First-principles data

r²SCAN gives CoNiAu2Sn4 (No. 10) a DOS near E_F (about ±0.2 eV) of 0.451 states/eV per atom.
GGA-PBEsol predicts that SrZrPd4Si4 (No. 99) has a DOS near E_F (about ±0.2 eV) of 0.533 states/eV per atom.
rSCAN predicts that Mg2Sn3O5 (R3m) has a DOS near E_F (about ±0.2 eV) of 0.187 states/eV per atom.
GGA-PBE gives Ga5AsSb4 (R3m) (+2% biaxial strain in the (10-10) plane, other dimensions held) a DOS near E_F (about ±0.2 eV) of 0.026 states/eV per atom.
GGA-PBE gives Ru5Pt (No. 187) (-0.75% biaxial strain parallel to (0001)) a DOS near E_F (about ±0.2 eV) of 0.948 states/eV per atom, a strain energy of 3.136 meV per atom and an avg. in-plane stress (+ = tension) of -4.646 GPa.
DFT-LDA gives SnP (No. 194) (starting from the NiAs-type structure) (remark: doubtful) a DOS near E_F (about ±0.2 eV) of 0.235 states/eV per atom.
DFT-LDA gives PtNi3Si4 (No. 6) (strained +2.25% in shear between [100] and [010]) a DOS near E_F (about ±0.2 eV) of 0.272 states/eV per atom, a strain energy of 2.494 meV per atom and a shear stress σ_s of 2.867 GPa.
GGA-PBE gives GePbCSn (No. 156) a DOS near E_F (about ±0.2 eV) of 0.313 states/eV per atom.
DFT-LDA gives Cr3InN (No. 221) a DOS near E_F (about ±0.2 eV) of 1.066 states/eV per atom, a G_H of 132.5 GPa, a Young's modulus (Voigt–Reuss–Hill average) of 340.6 GPa, a C11 of 492.5 GPa, a C12 of 150.2 GPa and a C44 of 111.6 GPa.
PBE+SOC gives ordered TiSi0.5Ge0.5 (No. 47) (+3% biaxial strain parallel to (001), zero out-of-plane strain) a DOS near E_F (about ±0.2 eV) of 0.625 states/eV per atom.
PBE+D3(BJ) predicts that GaSe (No. 194) (starting prototype: wurtzite) has a DOS near E_F (about ±0.2 eV) of 0.375 states/eV per atom and a ΔE (vs. R3m phase) of 259.1 meV per atom.
rVV10 predicts that ZrNbN2 (No. 123) has a DOS near E_F (about ±0.2 eV) of 0.477 states/eV per atom and an avg. Fermi velocity v_F of 7.865 10⁵ m/s.
LDA (VWN) predicts that TaNb2N3 (No. 164) has a DOS near E_F (about ±0.2 eV) of 0.457 states/eV per atom.
GGA-PBE predicts that RuNi2Ga (No. 225) has a DOS near E_F (about ±0.2 eV) of 1.428 states/eV per atom, an avg. Fermi velocity v_F of 1.668 10⁵ m/s, a DOS spin polarization near E_F of -45.41 % and a maximum local spin moment of 0.706 μB.
GGA-PBE gives NbMoS3Se (No. 156) a DOS near E_F (about ±0.2 eV) of 0.454 states/eV per atom.
GGA-PBE gives NiSi2 (No. 123) a DOS near E_F (about ±0.2 eV) of 0.361 states/eV per atom and an avg. Fermi velocity v_F of 6.491 10⁵ m/s.
DFT-LDA predicts that PbGeCSi (No. 160) (under an applied pressure of 16 GPa) has a DOS near E_F (about ±0.2 eV) of 0.311 states/eV per atom and an avg. Fermi velocity v_F of 10.59 10⁵ m/s.
r²SCAN gives CoNi2Si6 (P-3m1) a DOS near E_F (about ±0.2 eV) of 0.139 states/eV per atom.
DFT-LDA gives Mo6AlSi (Pm-3) a DOS near E_F (about ±0.2 eV) of 0.515 states/eV per atom.
PW91 predicts that A15 Mo3Ga (No. 223) (+2% biaxial strain parallel to (001)) has a DOS near E_F (about ±0.2 eV) of 0.493 states/eV per atom.
rev-vdW-DF2 gives TiNiSi4 (No. 22) (under an applied pressure of 20 GPa) a DOS near E_F (about ±0.2 eV) of 0.542 states/eV per atom.
GGA-PBEsol predicts that BaGeO2S (No. 123) (remark: doubtful) has a DOS near E_F (about ±0.2 eV) of 0.240 states/eV per atom.
vdW-DF predicts that rock-salt ZrN (No. 225) (+4.5% biaxial strain parallel to (110), zero out-of-plane strain) has a DOS near E_F (about ±0.2 eV) of 0.386 states/eV per atom, an avg. Fermi velocity v_F of 8.871 10⁵ m/s, a strain energy of 77.53 meV per atom and an avg. in-plane stress (+ = tension) of 19.84 GPa.
SCAN gives LuOs2Si2 (No. 139) a DOS near E_F (about ±0.2 eV) of 0.598 states/eV per atom.